Crystal	Symmetry	System	Method	DOS within ~0.2 eV of EF [states/eV per atom]
Y3LiCu2	P4/mmm, No. 123	fixed Y3PdCu2 cell	LDA (VWN)	0.717